Sc2InYN4 (R3m) by vdW-DF-cx -> harmonic average of the effective mass of holes over crystal directions 0.412 m_0
Co2AsPO8 (P-1) by rVV10 (remark: doubtful) -> harmonic average of the effective mass of holes over crystal directions 4.417 m_0
Rb2Pd3Se4 (Fmmm) by rev-vdW-DF2 -> harmonic average of the effective mass of holes over crystal directions 0.826 m_0
ScIn2AlN4 (Cmmm) by r2SCAN meta-GGA (remark: doubtful: two programs disagree under PBEsol) -> harmonic average of the effective mass of holes over crystal directions 0.468 m_0